Simulation summary

With PET-OMAD-S (machine-learned potential), we obtain for a two-dimensional crystal of ordered Ta0.5Nb0.5Se0.75S0.25Te an alloy formation energy referenced to the corresponding TaNbSe2Te2 and TaNbS2Te2 sheets of -0.051 meV atom⁻¹.
Calculations on a sheet of TaNbSeSTe2 with PBE+rVV10L (remark: doubtful: it includes the strain energy of another functional's geometry) yield an alloy formation energy referenced to the corresponding TaNbSe2Te2 and TaNbS2Te2 sheets of -1.293 meV atom⁻¹.